DFT results

Compound & Symmetry & System & Method & Remark & Result \\
\hline
Sc2MnNiO6 & P21/c & (010) surface plane, 10.7 Å thick film & PBEsol+U & not the ground state & highest spin moment of any atom 2.993 μB \\
ZrSi2C3 & Pmm2 & neutral carbon vacancy (site 4 of 4), 48-atom supercell, elemental reference states & MACE-MPA-0 (machine-learned potential) & - & E_form 1.89 eV \\
NbWS2Se2 & P3m1 & arsenic at the selenium position (site 3 of 4), 1 out of 16 & r2SCAN & doubtful: it includes the strain energy of another functional's geometry & ΔE_sub 1.67 eV \\
KNa2Au3AsP & R3m & - & PET-OMAD-S+D3(BJ) (machine-learned potential) & - & V/N 21.5 Å^3/atom \\